When Mn substituting for Ti in C15 TiCr2 (1 in 8) is calculated with DFT (PBEsol), the substitutional energy is 1.27 eV.
We ran r2SCAN meta-GGA on YPd2Sb [P63/mmc] and found that its mean atomic volume is 20.2 A^3/atom.
We ran optB88-vdW on the (110) surface of Y2PtIn [P4/mmm] (7.5 Å film) (remark: doubtful) and found that its DOS near E_F (about ±0.2 eV) is 0.945 states/eV per atom.
We ran DFT (PBEsol) on Ag substituting for Cu in tetragonal Cu2NiZnTe4 [No. 121] (1 in 8) and found that its DOS near E_F (about ±0.4 eV) is 0.679 states/eV per atom.